Calculated properties

When AuCuZnAl in P4mm is calculated with DFT (PBEsol), the bulk modulus is 134 GPa.